First-principles data

compound  theory  remark  translocation barrier measured from the physisorption minimum [eV]
one HF molecule on a suspended h-BN monolayer with an H-passivated 13-atom hole (three rings sharing one B), one H on each of its 9 rim atoms  RPBE-D3(0) on r²SCAN+rVV10 geometries  r2SCAN+rVV10 missed its lab check on the few such cases measured; partly strain, at r2SCAN+rVV10's lattice constant  0.084